Computed values

At the HSE06 hybrid DFT level, Li on Al's site next to Zn on Al's site in wurtzite AlN (P63mc) (charge -1, spin 1, about Cs symmetry, nucleus: N with 3 Al at 1.85 to 1.86 Å and 1 Zn at 2.04 Å, 5.19 Å from the atom with the most spin) shows an isotropic hyperfine parameter A_iso of ¹⁴N of 3.69 MHz, an axial part b of the ¹⁴N hyperfine interaction (A∥ = a_iso + 2b) of 2.22 MHz, a quadrupolar coupling constant CQ for nitrogen-14 of 1.00 MHz, a η of 0.01, a Voronoi atomic spin population ρ of 0.082 electrons and a s-orbital spin population in the atom's PAW sphere of 0.004 electrons.
According to PBEsol on HSE06 geometries, a pair made of a Si-for-Ge substitution and an As-for-Ge substitution in tetragonal GeO2 (charge 0, spin 1/2, about C2v symmetry, nucleus: O with 2 Ge at 1.87 to 1.90 Å and 1 As at 1.95 Å, 1.95 Å from the atom with the most spin, mean of 2 alike) (remark: this charge is never the stable one) has an isotropic hyperfine interaction with the oxygen-17 nucleus of -88.7 MHz, an electron–nuclear dipolar coupling constant T for ¹⁷O (A∥ = A_iso + 2T) of -12.7 MHz, a nuclear quadrupole coupling constant of ¹⁷O of 8.23 MHz and a Voronoi atomic spin population ρ of 0.083 electrons.
At the B3LYP-D4/C-PCM level, the aqueous cleavage of the Hf-O bond of Hf(OH)3-OHf(OH)3 (a cluster model of HfO2) by HF (2 further explicit waters, etchant at 1 mol/L, a path on which the metal first binds the new group) (remark: this method missed its lab check; the metal has fewer neighbors than in many solids, so may react far more easily than its film; the metal may hold too few waters; ωB97M-V's barriers on metals are below measured ones; forms with a further bridge, which can be much lower, were left out) shows a ΔG at 25 °C from the lower to the upper of the two points defining the ωB97M-V barrier of 44.2 kJ mol⁻¹.
At the ωB97M-V/SMD//B3LYP-D4 with no outer waters level, the aqueous conversion of [Pd(C2H3O2)2(H2O)2] (square planar, singlet, ligand bound by 2 carboxyl O) to [Pd(C2H3O2)2(H2O)] (square planar, singlet, ligand bound by 3 carboxyl O) (balanced by liquid water; ligand, in any protonation state: acetate) (remark: not checked against measurements) shows a change in standard Gibbs free energy at 25 °C of 14.4 kJ mol⁻¹.
At the LAK ΔSCF on r2SCAN geometries level, an In atom (with a share of the trapped electrons; neighbours O at 2.11, 2.27 and 2.28 Å; nearest metal In at 2.94 Å; 2.64 Å from the defect) at an O vacancy holding one H (charge -1; as H on metal; the missing O was bonded to 2 In and 2 Zn; nearest metals Zn at 1.7 Å, In at 2.2 Å, Zn at 2.3 Å, In at 2.6 Å and Zn at 3.7 Å) in amorphous phase of In-Ga-Zn-O with 3:1:1 cation stoichiometry (remark: not checked against measurements; a learned potential made the glass; it may ionize in a larger cell; metals trap two of the electrons, and in HSE06 such forms are almost never as stable as charge +1; without the cell's charged background, about 0.2 eV higher per unit of positive charge) shows an In 3d BE shift vs. mean In BE of the defect-free film of -0.52 eV.
According to r2SCAN+rVV10, the etch step F2(g) → F (on a further Si) + F (on the site's own Si), with the surface's Ge-Si (the named bond) parted, and Ge-H formed (the first reaction of F2 near the Si-Ge back bond of (*Ge)2(*GeH)SiH) on (2×1) Si0.5Ge0.5(100) with one hydrogen atom chemisorbed on each atom of the surface dimers (near the site: one Ge that starts bonded to Si at 2.39, Si at 2.40, Si at 2.44 and Ge at 2.45 Å, 1.22 nm² cell) (remark: not checked against measurements; one random arrangement of the alloy) has a ΔE (separated reactants → product) of -5.90 eV.
According to ωB97X-D3(BJ), the formation of GeH3SiHI2 from SiH2I2 and GeH2 via gas-phase insertion has a bond length r(Si–H) (reactant 1, reacting bond) of 1.48 Å, a Mayer bond order (MBO) of the reactive Si–H bond in the first reactant of 0.94 and a Hirshfeld charge q_Si in reactant 1 of 0.24 e.
At the PBEsol ΔSCF on r2SCAN+rVV10 geometries level, an I atom (in I3Ti; bonded to Ti, and to 3 Rh of the surface; one of 2 alike) of reacted TiI4 (split into I3Ti (on Rh) and I (on Rh)) on clean (111) surface of rhodium (coverage = 1.01/nm2) (remark: its lab check passed, but had no case like this; other products may be lower) shows an I 3d5/2 core-level binding energy relative to EF (calibrated against one experimental peak) of 619.87 eV.
At the optB86b-vdW level, 6-layer MoS2 stacked AbA BcB AbA CaC BcB CaC from bottom to top (site order: bottom to top, uppercase = anion) (remark: not checked against measurements) shows a ΔV (electrostatic potential averaged over atomic sites, layer 2 − layer 1, counted from the bottom) of -48.6 mV, a ΔV (electrostatic potential averaged over atomic sites, layer 3 − layer 2, counted from the bottom) of 57.9 mV, a ΔV (electrostatic potential averaged over atomic sites, layer 4 − layer 3, counted from the bottom) of 59.5 mV, a ΔV (electrostatic potential averaged over atomic sites, layer 5 − layer 4, counted from the bottom) of 58.1 mV and a ΔV (electrostatic potential averaged over atomic sites, layer 6 − layer 5, counted from the bottom) of -65.4 mV.
At the HSE06 hybrid DFT level, a pair made of a Si-for-Zn substitution and an Ag-for-Zn substitution in wurtzite ZnO (charge +2, spin 1/2, about C1 symmetry, nucleus: Zn with 4 O at 1.94 to 2.13 Å, 3.39 Å from the atom with the most spin) (remark: the isotropic part lacks core polarization) shows a ⁶⁷Zn principal hyperfine coupling constant (smallest in magnitude) of -6.29 MHz, a ⁶⁷Zn principal hyperfine coupling constant (intermediate in magnitude) of -7.51 MHz and a principal component of A(⁶⁷Zn) with the largest absolute value of -9.61 MHz.
According to r2SCAN meta-GGA, a Zn atom (bonded to 4 O; 2.51 Å from the defect) at an O vacancy (charge +2; the missing O was bonded to 1 Ga and 3 Zn; nearest metals Zn at 2.2 Å, Ga at 2.3 Å, Zn at 2.5 Å, Zn at 2.6 Å and Ga at 3.1 Å) in amorphous In-Ga-Zn oxide (In:Ga:Zn = 1:3:6) (remark: not checked against measurements; a learned potential made the glass; includes a lasting rearrangement of the glass; without the cell's charged background, about 0.2 eV higher per unit of positive charge; with the core hole its sign may differ) has an initial-state Zn 1s core-level binding energy shift relative to the Zn average in the defect-free film of -0.01 eV and an initial-state Zn 1s core-level shift (CLS) from the same atom's binding energy in the pristine structure of -0.05 eV.
At the LAK on r2SCAN geometries level, the F-43m SiGe host with oxygen incorporated at 3.12% of the germanium lattice positions (7.3×10²⁰ cm⁻³) (ordered alloy, periodic array of neutral dopants, at the undoped r2SCAN lattice, site symmetry mm2, no spin-orbit coupling) (remark: not checked against measurements) shows an EV(doped) − EV(undoped) with the host cores aligned of -0.096 eV, a band-unfolding weight of the VBM state of 79 %, an O contribution to the valence band maximum of 1.0 %, a ΔEC on doping (host-core aligned) of -0.041 eV, a CBM spectral weight of 69 % and an O character at the bottom of the conduction band of 2.9 %.